transition-state theory on r2SCAN+rVV10 gives a single Mo adatom on Cu(100) with Ir in a quarter of its top layer (remark: not checked against measurements; a lower route may have been missed; the adatom is metastable, as it's lower once it enters or rearranges the surface; functionals disagree on its spin; the added element's arrangement is assumed) a hopping rate per path in the easiest direction at 25 °C of 0.0026 s⁻¹, a hopping rate per path in the easiest direction at 100 °C of 3.6 s⁻¹, a hopping rate per path in the easiest direction at 250 °C of 14000 s⁻¹ and a hopping rate per path in the easiest direction at 400 °C of 1.4e+06 s⁻¹.